Calculated properties

compound	space group	case	method	result
NbS3TeZr	Cm, monoclinic	-	r2SCAN+D3(BJ)	lattice parameter a 6.176 Å; b-axis lattice constant 3.571 Å; lattice parameter c 12.48 Å; mass per unit volume 4.922 g/cc; average nearest-neighbor distance 2.571 Å; avg. distance from Nb to its 6 NNs 2.513 Å
Cu3Au-type Pt3V	-	Zr_{Pt}, 1 in every 24 substituted	HSE06	electronic DOS in a window of about ±0.4 eV centered on the Fermi energy 0.375 states/eV per atom; spin polarization near the Fermi level 26.17 %; total magnetic moment per cell 13.71 μ_B; maximum local spin moment 1.920 μ_B
AlB4Mn3	Pmmm, orthorhombic	Va_{B}⁰ (3-fold site), simulation box of 32 atoms	PBEsol	electronic DOS in a window of about ±0.4 eV centered on the Fermi energy 0.565 states/eV per atom; spin polarization near the Fermi level 17.42 %; total magnetic moment per cell 6.768 μ_B; maximum local spin moment 1.377 μ_B
Cu4Sc3Si2	P-62m, hexagonal	-	vdW-DF2	electronic DOS in a window of about ±0.2 eV centered on the Fermi energy 0.561 states/eV per atom
Ni2OS5Sr2	Amm2, orthorhombic	-	PBEsol	electronic DOS in a window of about ±0.4 eV centered on the Fermi energy 0.503 states/eV per atom; largest normal-mode wavenumber at the simulation cell's Brillouin-zone center 517.1 cm⁻¹
TiV2NbO8	Pm	F substituting for O (site 4 of 8), 1 in 16	r2SCAN	electronic DOS in a window of about ±0.4 eV centered on the Fermi energy 0.232 states/eV per atom; spin polarization near the Fermi level 78.51 %; total magnetic moment per cell 6.998 μ_B; maximum local spin moment 1.344 μ_B
Mo4NbW (100) surface	Cmm2, orthorhombic	7.9-Å-thick slab	r2SCAN+SOC	electronic DOS in a window of about ±0.2 eV centered on the Fermi energy 0.814 states/eV per atom
Al6Ru	Cmcm, orthorhombic	Sb_{Al} (site 3 of 3), 1 in every 24 substituted	BEEF-vdW	ΔE_sub 1.6 eV
scheelite-type BiF4Li (101) surface	-	4.8-Å-thick slab	HSE03	calculated direct gap E_g,dir 6.315 eV
φ-AgIn2	-	Lu_{In}, 1 in every 16 substituted	HSE06	electronic DOS in a window of about ±0.4 eV centered on the Fermi energy 0.338 states/eV per atom
ZrAg2	I4/mmm	-	PBEsol	volume 18 Å^3/atom
Y8CN3	R-3m	Ta substituting for Y (next to 3 N), 1 in 32	HSE06	electronic DOS in a window of about ±0.4 eV centered on the Fermi energy 0.513 states/eV per atom